Cd0.75Mg0.25GeAs2 [I-42d], random alloy; HSE06 hybrid DFT; theoretical band-gap bowing: 0.02 eV
cristobalite-type BAsO4 [I-4], interstitial As; HSE06 hybrid DFT; (0/-) charge transition level above the VBM: 4.61 eV; (0/-) charge transition level below the CBM: 2.25 eV
Al1 B3 Ba3 O9 [R3̄], substitutional Si impurity at the B site (SiB), optimal growth conditions for forming the defect; r2SCAN with HSE06 band edges; defect formation energy of the +1 charge state for EF at the valence band edge: -2.55 eV; defect formation energy of the 0 charge state for EF at the valence band edge: 2.67 eV; defect formation energy of the -1 charge state for EF at the valence band edge: 7.16 eV
orthorhombic MgSiN₂ [Pna2₁]; r2SCAN meta-GGA; E_above_hull: 0.0 meV per atom; cohesive energy of the solid: 5.36 eV per atom; D_calc: 3.15 g/cm3; vs experiment: density 3140 kg/m³ (ceramic, 300 K)